low-density a-InGaZnO4 (ρ = 4.75 g/cm³), O atom (bonded to 1 Ga and 2 Zn; 2.73 Å from the defect) at an O vacancy (charge 0; the missing O was bonded to 2 In and 1 Ga; nearest metals Ga at 1.4 Å, In at 1.7 Å, In at 2.3 Å, Ga at 3.3 Å and Zn at 3.8 Å) / r²SCAN (remark: such values missed their lab check; a learned potential made the glass) / ¹⁷O C_Q 4.55 MHz / η (EFG) 0.79